{"compound": "gas-phase reaction Ru(CO)4(OH2) → Ru(CO)4 + H2O", "method": "ωB97M-V//PBE0-D3(BJ)", "remark": "this method missed its lab check", "Gibbs energy of reaction at 298 K and 1 bar [kJ/mol]": -8}
{"compound": "gas-phase reaction GaMe2(NiPr2) → GaMe2(NHiPr) + propene", "method": "ωB97M-V//PBE0-D3(BJ)", "remark": "not checked against measurements", "Gibbs energy of reaction at 298 K and 1 bar [kJ/mol]": 2}
{"compound": "the gas-phase reaction Hf(OMe)3(OiPr) → Hf(OH)(OMe)3 + propene", "method": "ωB97M-V//PBE0-D3(BJ)", "remark": "not checked against measurements", "Gibbs energy of reaction at 298 K and 1 bar [kJ/mol]": 10}